wurtzite AlN with Mg on 16.7% of the cation sites and Ti on 16.7% of the cation sites, (0001) film at -1% biaxial strain, one quasi-random Al32Mg8Ti8N48 cell | DFT (LDA) (remark: not checked against measurements) | longitudinal wave velocity along the c axis at constant electric displacement 9.42 km s⁻¹
Ti2C (Fd-3m), r2SCAN structure | r²SCAN + Boltzmann transport with a constant mean free path (remark: not checked against measurements) | transverse orbital magnetoresistance Δρ/ρ at Bλ = 100 T nm (averaged over three axes) 1.4 % | transverse orbital magnetoresistance Δρ/ρ at Bλ = 1000 T nm (averaged over three axes) 38 % | orbital magnetoresistance with field parallel to current (average of three axes, B times mean free path = 100 T nm) 0.43 % | orbital magnetoresistance with field parallel to current (average of three axes, B times mean free path = 1000 T nm) 7.5 %
Ni_5 adsorbed on a 2D h-BN monolayer, unreacted adsorbed state | DFT-PBEsol (remark: the same calculation in r2SCAN+rVV10 missed its lab check) | energy of the heaped or upright form less the flat-lying form -1.43 eV
Cl2 adsorbed on the hydroxylated α-Al2O3 (0001) surface (15.3 bridging OH nm⁻²), intact molecule, surface coverage 0.73 nm^-2 | r²SCAN+rVV10 | net Bader charge of the adsorbate -0.17 e | E_vac(after adsorption) − E_vac(before adsorption) 0.67 eV
zincblende SiGe (#216), interstitial Zn (Zn_i), ordered phase of the alloy, minimum-energy defect configuration at each q | DFT-HSE06 (remark: not checked against measurements) | Fermi level above EV at which the stable charge state changes between +1 and 0, for a hydrostatic volume change of -1.5% 0.535 eV | Fermi level above EV at which the stable charge state changes between +1 and 0, for a hydrostatic volume change of +1.5% 0.533 eV | defect level E(+1/0) − Ev, (001) biaxial strain of -2% 0.421 eV | defect level E(+1/0) − Ev, (001) biaxial strain of +2% 0.343 eV | ε(+1/0) − E_VBM under [110] uniaxial stress at -1% strain 0.461 eV | ε(+1/0) − E_VBM under [110] uniaxial stress at +1% strain 0.490 eV
bcc Mo Σ13(431)[-111] symmetric tilt GB with Si solute, replacing Mo, 3.95 solute atoms per nm² | r²SCAN + Landauer transport (remark: this method missed its lab check on pure metals' clean boundaries; may not be converged) | increase in resistance-area product over the clean boundary 0.265 fΩ m² | specific resistance 1.08 fΩ m² | electron reflection coefficient R (mean) 56.0 % | Landauer conductance divided by cross-sectional area 0.5204 ×10¹⁵ S/m²
stepped (000-1) surface of 4H-SiC (bilayer step height), all other surface sites capped by H, reaction SiH3Cl(g) → SiH3* + Cl* (dissociative adsorption; SiH3 goes to the C atom and Cl to the Si atom) at an atom of a step's edge and a top atom bonded to it (bare Si and bare C), in-plane supercell area 2.62 nm² | ωB97M-V//r²SCAN+rVV10 (remark: not checked against measurements) | binding energy before reaction (negative if bound) -0.43 eV | reaction energy relative to the separated reactants -3.52 eV
silicon dangling bond back-bonded to three silicon atoms near the interface of Al2O3 with Si(001), d = 0.6 Å into Si, interface 2: lower Si(001)/Al2O3 | DFT-HSE06 (remark: one site in one model; this method failed its lab check) | U_eff (q = 0) 0.74 eV
the gas-phase dissociation SiF4(thf) → SiF4 + THF, thf: tetrahydrofuran | PBE0-D3(BJ)//ωB97X-D3(BJ) (remark: not checked against measurements) | bond cleavage energy at 0 K 0.21 eV
InGaZnO4 quenched into the amorphous state at 3 K ps⁻¹, O atom (bonded to 1 In and 2 Ga; 2.97 Å from the defect) at interstitial H (charge -1; as a hydroxyl; nearest metals Ga at 2.4 Å, Ga at 2.4 Å, Zn at 2.5 Å, In at 3.1 Å and In at 3.2 Å) | DFT-r2SCAN (remark: not checked against measurements; a learned potential made the glass; metals trap two of the electrons, and in HSE06 such forms are almost never as stable as charge +1; includes a lasting rearrangement of the glass; without the cell's charged background, about 0.2 eV higher per unit of positive charge; with the core hole its sign may differ) | initial-state O 1s core-level shift (CLS) from the mean O binding energy in the defect-free film 0.28 eV | initial-state chemical shift of the O 1s XPS binding energy from the same atom's defect-free value 0.26 eV
Al-terminated Al3Ti(110) with an adlayer of NH3, slab cell with a surface area of 1.4 nm² | rev-vdW-DF2 | work function Φ at 0.7 nm⁻² 3.60 eV | Δq_Bader per adsorbate (mean, negative for electron gain) at 0.7 nm⁻² -0.05 e | work function Φ at 2.9 nm⁻² 2.37 eV | Δq_Bader per adsorbate (mean, negative for electron gain) at 2.9 nm⁻² -0.12 e | work function Φ at 4.3 nm⁻² 2.21 eV | Δq_Bader per adsorbate (mean, negative for electron gain) at 4.3 nm⁻² -0.18 e
solid Ti(mmp)2(OtBu)2, molecular crystal, space group P212121, 4 formula units per primitive cell, hypothetical packing copied from the Hf analogue, an ordered model of a disordered crystal | PBE0-D4//rev-vdW-DF2 (remark: the same calculation in rev-vdW-DF2 missed its lab check on differences between like compounds) | static sublimation energy without vibrational contributions 103.5 kJ mol⁻¹ | approximate solid-to-gas enthalpy change at 298 K (static energy change − 2RT) 98.5 kJ mol⁻¹ | D4 term of the sublimation energy excluding zero-point and thermal effects 126.4 kJ mol⁻¹